Calculations on AuRuZn2 (Fm-3m) with DFT-PBEsol yield a Debye temperature derived from elastic moduli of 317.0 K.